Computed values

GGA-PBEsol run on copper dialuminide (CuAl2) [I4/mcm, #140], randomly distributed substitutional Cu on Al sites, 4% of Al sites, equivalent to 2.9 per 100 total lattice sites finished: r.m.s. atomic displacement √⟨u²⟩ relative to the lattice sites = 0.05 Å, largest principal strain against the perfect crystal at equal volume (in any cell, uncertain by up to 2 points) = 1.2 %